First-principles data

PbSiC2 [P3m1], P3m1 order with 12% unlike pairs; DFT-LDA; energy relative to the ordered P63mc structure: 40.47 meV/atom
ZrSiC2 [P3m1, #156], P3m1-type order, 12% pairs of dissimilar atoms; PET-OMat-S+D3(BJ) (machine-learned potential); energy relative to the ordered P63mc structure: -118.0 meV/atom